Crystal, System, Method, Remark, Result
bare (111)-oriented Cu, "band of the C-C stretch of CH bonded to two C and Ru (the higher in wavenumber of 2 such; 2 modes per cell) at the reacting site after the step RuCp2 → Ru(C5H5)* + C5H5*, 0.9 nm² cell", r²SCAN+rVV10, not checked against measurements; the product may have lower forms, IR intensity per cell with the field normal to the surface 0.0 km/mol
α-cristobalite SiO2(101) with 4.9 single silanols per nm², "band of the bend of OH bonded to Si (the higher in wavenumber of 2 such; one mode per cell) at the reacting site after the step O-H* + SiMe3(OMe) → O-SiMe2(OMe)* + CH4, 1.6 nm² cell", PBEsol, "not checked against measurements; the product may have lower forms; rough, from few k-points", sum of the two in-plane components of the infrared intensity per cell 110 km/mol
O interstitial near the m-HfO2(001)/a-SiO2 interface, "0.3 Å into the monoclinic HfO2 from interface 2, bonded to 2 Si at charge +2, bonded to 2 Si at charge -2", r2SCAN, one site in one model; shallow levels aren't counted; the defect moves or rebonds away from this site; its depth differs with its charge, stable charge state with the Fermi level at the VBM of monoclinic HfO2 2 e; most stable charge state with the Fermi level at the conduction-band minimum of monoclinic HfO2 -2 e
a free-standing (111) film of 6 cation layers cut from polar orthorhombic (Pca21) HfO2, "polar axis c, with 1 × (OH⁻ added on the positive face and H⁺ added on the negative face), doped with 2 N for O and 1 O vacancy per 45 Å² cell, dopants in the outermost cation layer at the polarization's positive face", PBEsol on r²SCAN+rVV10 geometries, the same calculation in r2SCAN+rVV10 missed its lab check; includes a lasting rearrangement of the host; the doped film is only metastable with the dopants in the middle, segregation energy relative to the middle of the film (negative if favorable) -0.999 eV per N
dissociation of adsorbed CH3CH2CH3 into CH3CHCH3* and H* on Al-terminated Ni2Al3(10-11), -, rev-vdW-DF2, -, "d(C–H) at the transition state for the bond being cleaved 1.53 Å; ν‡ (magnitude of the imaginary frequency, fixed slab) 1204 1/cm; Bader charge on the adsorbate in the transition state (net) -0.80 e; ΔZPE‡ (forward) -0.18 eV"
gas-phase reaction CpTa(CO)₄ + N2H4 → Ta(NH2NH)(CO)4 + cyclopentadiene, -, ωB97X-D3(BJ), -, reacting Ta-C bond length in reactant 1 2.39 Å; Mayer bond order (MBO) of the reactive Ta–C bond in the first reactant 1.89; net charge on the Ta atom in reactant 1 by Hirshfeld partitioning 0.17 e; reacting H-N bond distance in reactant 2 1.02 Å; MBO of the reacting H–N bond in reactant 2 0.99
InGaZnO4 in the amorphous phase, "O atom (neighbours Ga at 1.86 Å (which has 4 O), Ga at 1.88 Å (4 O), Zn at 2.00 Å (3 O); 3.09 Å from the defect) at an O vacancy holding one H (charge 0; as H on metal; the missing O was bonded to 1 Ga and 2 Zn; nearest metals Zn at 1.8 Å, Ga at 1.9 Å, Zn at 2.0 Å, Zn at 2.7 Å and Zn at 3.3 Å)", r2SCAN, not checked against measurements; a learned potential made the glass; it may ionize in a larger cell; this form is never the stable one in HSE06, ¹⁷O Fermi contact term -32.6 MHz; principal ¹⁷O hyperfine coupling constant of smallest magnitude -24.5 MHz; intermediate-magnitude principal value of the ¹⁷O hyperfine tensor -24.7 MHz; ¹⁷O hyperfine tensor eigenvalue of greatest magnitude -48.6 MHz
B-O bond-breaking reaction of water with the borosilicate glass model B(OH)F-OSi(OH)3 in aqueous solution (aided by H3PO4), "3 further explicit waters, etchant at 1 mol/L, associative path", ωB97M-V/SMD//B3LYP-D4, "this method missed its lab check; rough, as its top isn't a saddle", "ΔG‡(25 °C, largest rise from reactants or any earlier minimum, incl. off-path) 46.9 kJ mol⁻¹; log10 of the Eyring rate constant per bond (s⁻¹) at 25 °C and 1 M etchant 4.6; Eyring log(k2/M⁻¹ s⁻¹) per bond at 25 °C and infinite dilution 6.3"